DFT results

(100)-oriented Sr2W2N5 surface (C2/m, No. 12), top layer N, then W by r²SCAN -> work function φ 3.04 eV
(111)-oriented B2 VTc surface, top layer V, then Tc by r²SCAN -> work function φ 3.93 eV
(100)-oriented Mg3PdGa3 surface (C2/m, No. 12), top layer half a layer of Mg, then Pd by r²SCAN -> work function φ 3.91 eV
(100)-oriented ordered NiGe0.75Si0.25 surface (P2_1/m, No. 11), top layer GeSi, then 4 Ni by r²SCAN -> work function φ 4.86 eV